Calculated properties

B1 lanthanum monoselenide (001) surface, 9.2 Å film by BLYP => density of electronic states g(E) within roughly 0.2 eV on either side of the Fermi level 0.563 states/eV per atom